Calculated properties

1. amorphous indium-gallium oxide (1:2 In:Ga), O atom (bonded to 1 In and 2 Ga; 2.66 Å from the defect) at an O vacancy holding one H (charge +1; as H on metal; the missing O was bonded to 3 Ga; nearest metals Ga at 1.6 Å, Ga at 2.8 Å, Ga at 2.9 Å, In at 3.1 Å and Ga at 3.5 Å): DFT-r2SCAN (remark: not checked against measurements; a learned potential made the glass; without the cell's charged background, about 0.2 eV higher per unit of positive charge; with the core hole its sign may differ) O 1s binding energy shift without final-state effects, relative to the O average in the defect-free film 0.22 eV, ΔE_B(O 1s, initial state) with respect to the same site in the defect-free cell -0.12 eV
2. splitting of surface-bound CH3CH2I into surface-bound C2H5 and I on the ruthenium (0001) surface already carrying 1.9 cyclopentadienyl ligands per square nanometer, lateral cell area: 1.59 nm²: rev-vdW-DF2 (remark: this method missed its lab check on clean surfaces' barriers; any barrier to entering the layer is left out; further bonds break past the saddle) transition-state energy relative to the gas-phase reactant -1.15 eV
3. NH2 adsorbed on Ir(111) precovered with 6.8 CN per nm², 1.03 nm² cell: optB88-vdW//rev-vdW-DF2 (remark: the same calculation in rev-vdW-DF2 missed its lab check on clean surfaces; the search may have missed a lower arrangement of the layer) formation energy (reference species: NH3(g), H2(g)) -0.51 eV, change in adsorption energy relative to the clean surface (positive = weaker binding) -0.03 eV
4. fluorinated (-111) face of monoclinic-phase HfO2 carrying 18.3 fluorine atoms per square nanometer, C atom (bonded to O and 2 C) of intact adsorbed acetone, θ = 0.76 nm⁻²: PBEsol ΔSCF on r2SCAN+rVV10 geometries (remark: its lab check passed, but had no case like this; the surface is metastable, as it has a lower form; a bond of the surface opens; less sure, as electrons probably drifted into a level that the hole pulls down) binding energy E_b of the carbon 1s level with respect to the vacuum level of the surface without adsorbates (calibrated to one measured line) 294.89 eV
5. Pt_3 on a bare (110)-oriented rutile TiO2 substrate, unreacted with the surface: DFT-PBEsol (remark: the same calculation in r2SCAN+rVV10 missed its lab check; depends on the slab's thickness) energy of the heaped or upright form relative to the flat-lying form -0.13 eV
6. amorphous gallium-zinc oxide (1:1 Ga:Zn), Zn atom (bonded to 5 O; 3.57 Å from the defect) at an O vacancy holding one H (charge -1; as H on metal; the missing O was bonded to 1 Ga and 2 Zn; nearest metals Zn at 1.5 Å, Zn at 2.1 Å, Ga at 2.7 Å, Ga at 2.9 Å and Ga at 3.4 Å): DFT-r2SCAN (remark: not checked against measurements; a learned potential made the glass; metals trap two of the electrons; without the cell's charged background, about 0.2 eV higher per unit of positive charge; with the core hole its sign may differ) Zn 1s binding energy shift without final-state effects, relative to the Zn average in the defect-free film -0.12 eV, ΔE_B(Zn 1s, initial state) with respect to the same site in the defect-free cell 0.01 eV
7. SiO2(101) (α-cristobalite, 4.9 single silanols/nm²), band of the Ru-O stretch of OH bonded to Ru (mixed with the Ru-O stretch of O bonded to Ru and Si; one mode per cell) at the reacting site after the step O-Ru(C5H5)* + H2O + H2O → O-Ru(OH)* + CpH + H2O (earlier: RuCp2 binds at O-H and loses Cp as CpH), A_cell = 1.6 nm²: r2SCAN+rVV10 (remark: the product may have lower forms) mean bond distance of the stretching bonds 1.947 angstrom, k_∥ (Cartesian, interatomic, along the bond) 16.4 eV/Å²
8. amorphous In-Ga-Zn oxide (In:Ga:Zn = 5:1:3), O atom (bonded to 2 Ga and 2 Zn; 3.05 Å from the defect) at an O vacancy (charge 0; the missing O was bonded to 3 In and 1 Zn; nearest metals Zn at 1.7 Å, In at 2.0 Å, In at 2.2 Å, In at 2.8 Å and Zn at 3.0 Å): HSE06 on r2SCAN geometries (remark: such values missed their lab check; a learned potential made the glass; it may ionize in a larger cell) ¹⁷O QCC (C_Q) 1.94 MHz
9. hexagonal lanthanum(III) oxide, Hf–Zr complex (Hf_La–Zr_La), charge +1, spin 1/2, about Cs symmetry, nucleus: O with 1 Zr at 2.07 Å and 3 La at 2.40 to 2.44 Å, 2.07 Å from the atom with the most spin, mean of 2 alike: DD-PBE0 on HSE06 geometries (remark: this charge is never the stable one) isotropic ¹⁷O HFCC -2.96 MHz, ¹⁷O anisotropic hfi parameter (A∥ − a)/2 -4.62 MHz, integrated spin magnetization in the atom's Voronoi volume 0.069 electrons
10. hydroxylated α-Al2O3(0001) surface with 15.3 bridging OH groups per nm², surface O atom (bonded to H and 2 Al, and to Al of the adsorbate; donating 2 H bonds to O; 0.1 Å below the adsorbate-free surface's top heavy atom; one of 2 alike) beside the adsorbed product of the step O-AlH2(NEtMe2)* + H2O → O-AlH(OH)(NEtMe2)* + H2 (earlier: AlH3(NEtMe2) binds at O-H and loses H as H2), θ = 0.73 nm⁻²: r2SCAN ΔSCF on r2SCAN+rVV10 geometries (remark: its lab check passed, but had no case like this; the product may have lower forms) binding energy E_b of the oxygen 1s level with respect to the vacuum level of the surface without adsorbates (calibrated to one measured line) 535.87 eV, O 1s binding energy shift relative to the substrate peak 1.63 eV, initial-state component of the O 1s binding energy shift with respect to the substrate line 0.98 eV, O 1s XPS shift due to final-state effects, measured from the substrate's own peak 0.65 eV
11. reactant complex of the gas-phase oxidative addition Rh(EtCp)(CO) + H2O → RhH(EtCp)(OH)(CO), singlet state: r2SCAN-D4//ωB97X-D3(BJ) (remark: not checked against measurements) ΔH(298 K) relative to separated reactants -76.2 kJ mol⁻¹
12. dissociation of adsorbed SiH2I2 into adsorbed SiHI2 and H on Co/Si-terminated CoSi(100) with 20.5 preadsorbed Co atoms per nm², lateral cell area: 1.17 nm²: harmonic transition-state theory on optB88-vdW//rev-vdW-DF2 (remark: the same calculation in rev-vdW-DF2 missed its lab check on clean surfaces' barriers; an adsorbed state may be short-lived; it may split as it lands; the saddle is mainly another motion than the bond's breaking; further bonds break past the saddle) log10 k_f(200 °C) in s⁻¹ 11.8, log10 k_f(300 °C) in s⁻¹ 12.0, log10 k_f(400 °C) in s⁻¹ 12.1